- (10-11) rhombohedral Ti6WO12 surface [R-3], slab thickness = 11.3 Å: r²SCAN+D3(BJ) highest spin moment of any atom 0.441 μ_B
- monoclinic Ca5CoO6 [C2/m]: r²SCAN highest spin moment of any atom 2.667 μ_B